Simulation summary

formula  functional  remark  energy of the defect at the boundary minus that of the same defect in bulk TiN [eV]
diffusion of the pair of substitutional Al and a vacancy on Ti sites along the Σ5 (210)[001] symmetric tilt grain boundary in rock-salt TiN  DFT-r2SCAN  not checked against measurements  -0.64